Computed values

Pt2GeBi3 (Pm) was studied in r2SCAN+rVV10, where its σ_abs/V for a small spherical nanoparticle in water at λ = 400–700 nm equals 11 μm²/μm³ and its σ_abs/V for a small spherical nanoparticle in water at λ = 700–1350 nm equals 3.8 μm²/μm³.

Y2Rh2Cu (C2/c) was studied in r²SCAN, where its σ_abs/V for a small spherical nanoparticle in water at λ = 400–700 nm equals 14 μm²/μm³ and its σ_abs/V for a small spherical nanoparticle in water at λ = 700–1350 nm equals 5.2 μm²/μm³.

Within r²SCAN, SrMgRhZn2 (P4/mmm) is found to have a σ_abs/V for a small spherical nanoparticle in water at λ = 400–700 nm of 20 μm²/μm³ and a σ_abs/V for a small spherical nanoparticle in water at λ = 700–1350 nm of 14 μm²/μm³.

Within r²SCAN, Au3Zn (I41/acd) is found to have a σ_abs/V for a small spherical nanoparticle in water at λ = 400–700 nm of 22 μm²/μm³ and a σ_abs/V for a small spherical nanoparticle in water at λ = 700–1350 nm of 1.6 μm²/μm³.

ordered Ba0.8Sr0.2Zn (P4/mmm) was studied in r²SCAN, where its σ_abs/V for a small spherical nanoparticle in water at λ = 400–700 nm equals 39 μm²/μm³ and its σ_abs/V for a small spherical nanoparticle in water at λ = 700–1350 nm equals 7.7 μm²/μm³.

Within r²SCAN, ScHf2 (C2/c) is found to have a σ_abs/V for a small spherical nanoparticle in water at λ = 400–700 nm of 13 μm²/μm³ and a σ_abs/V for a small spherical nanoparticle in water at λ = 700–1350 nm of 5.5 μm²/μm³.

Within r2SCAN+rVV10, PdNF (P-1) is found to have a σ_abs/V for a small spherical nanoparticle in water at λ = 400–700 nm of 8.0 μm²/μm³ and a σ_abs/V for a small spherical nanoparticle in water at λ = 700–1350 nm of 6.0 μm²/μm³.

Hf3SiN (Cmcm) was studied in r²SCAN, where its σ_abs/V for a small spherical nanoparticle in water at λ = 400–700 nm equals 16 μm²/μm³ and its σ_abs/V for a small spherical nanoparticle in water at λ = 700–1350 nm equals 6.0 μm²/μm³.

Within r²SCAN, Fe2CoSn3 (Cmmm) is found to have a σ_abs/V for a small spherical nanoparticle in water at λ = 400–700 nm of 20 μm²/μm³ and a σ_abs/V for a small spherical nanoparticle in water at λ = 700–1350 nm of 5.2 μm²/μm³.

Ti3Ni7As4 (C2/m) was studied in r²SCAN, where its σ_abs/V for a small spherical nanoparticle in water at λ = 400–700 nm equals 13 μm²/μm³ and its σ_abs/V for a small spherical nanoparticle in water at λ = 700–1350 nm equals 4.3 μm²/μm³.

Within r²SCAN, Cu4Au3Al (P4/mmm) is found to have a σ_abs/V for a small spherical nanoparticle in water at λ = 400–700 nm of 24 μm²/μm³ and a σ_abs/V for a small spherical nanoparticle in water at λ = 700–1350 nm of 2.0 μm²/μm³.

Within r²SCAN, Ba2Cu4SnGe3 (P-4m2) is found to have a σ_abs/V for a small spherical nanoparticle in water at λ = 400–700 nm of 22 μm²/μm³ and a σ_abs/V for a small spherical nanoparticle in water at λ = 700–1350 nm of 7.3 μm²/μm³.

Within r2SCAN+rVV10, La4Bi2AsS (Imma) is found to have a σ_abs/V for a small spherical nanoparticle in water at λ = 400–700 nm of 11 μm²/μm³ and a σ_abs/V for a small spherical nanoparticle in water at λ = 700–1350 nm of 4.8 μm²/μm³.

Within r²SCAN, Ca2Au2Sn (Immm) is found to have a σ_abs/V for a small spherical nanoparticle in water at λ = 400–700 nm of 27 μm²/μm³ and a σ_abs/V for a small spherical nanoparticle in water at λ = 700–1350 nm of 3.6 μm²/μm³.

Within r²SCAN, ScTi3Co4 (P4/mmm) is found to have a σ_abs/V for a small spherical nanoparticle in water at λ = 400–700 nm of 8.4 μm²/μm³ and a σ_abs/V for a small spherical nanoparticle in water at λ = 700–1350 nm of 5.6 μm²/μm³.

Within r²SCAN, Y6Ru5Pd (Immm) is found to have a σ_abs/V for a small spherical nanoparticle in water at λ = 400–700 nm of 20 μm²/μm³ and a σ_abs/V for a small spherical nanoparticle in water at λ = 700–1350 nm of 7.0 μm²/μm³.